- aqueous hydrolysis of the Si-O bond of the silicon cluster model SiH2(SiH3)-OH, neat H₂O, associative path, 3 added explicit H₂O: LC-ωPBE-D3(BJ)/SMD//B3LYP-D4 (remark: this method missed its lab check) Gibbs energy change ΔG for forming the prereaction complex from the separated reactants at 25 °C 15.7 kJ mol⁻¹, relative Gibbs energy of the intermediate adduct (25 °C, separated reactants taken as zero) 92.8 kJ mol⁻¹, G(product complex) − G(separated reactants) at 25 °C 14.4 kJ mol⁻¹